Mn6Co5Ni in Immm, No. 71 by r2SCAN + SOC => MAE/V 0.030 MJ/m³, E_MCA 0.0022 meV per magnetic atom